First-principles data

silicon-I, Mn_i, in the most stable geometry along its diffusion pathway
functional: HSE06 hybrid DFT
remark: the same calculation in r2SCAN missed its lab check
defect relaxation volume in charge state +1 at E_F = E_VBM: 7.3 Å³
V_rel (q = +1, E_F = CBM): 4.4 Å³

α-quartz silicon dioxide, V_O–Mg_Si, ground-state configuration in each charge state
functional: HSE06 hybrid DFT
remark: not checked against measurements
defect relaxation volume in charge state -2 at E_F = E_VBM: 12.9 Å³
V_rel (q = -2, E_F = CBM): -20.8 Å³
strain derivative of the defect formation energy, dE_f/dε, for biaxial tension in the (001) plane, q = -2, E_F at the VBM: -55 meV/%
dE_f/dε for uniaxial stress ∥ [100] (ε > 0 in tension, q = -2, E_F = E_VBM, min. over orientations): -46 meV/%
strain coefficient of the formation energy (tension positive) for uniaxial loading along [100] with free lateral relaxation, most positive over orientations, charge -2, Fermi level at E_V: -8 meV/%

iridium (Ir) [Fm-3m], Te_Ir
functional: r2SCAN meta-GGA
ΔV_rel, 216-site supercell: 6.2 Å³
shortest defect–Ir distance: 2.77 Å
Bader charge of the Te defect atom: 0.73 e

titanium disilicide (TiSi2) [Fddd], Re_Ti, axes labelled so that c > b > a
functional: r2SCAN meta-GGA
ΔV_rel, 192-site supercell: -5.8 Å³
shortest defect–Si distance: 2.54 Å
Bader charge of the Re defect atom: -0.60 e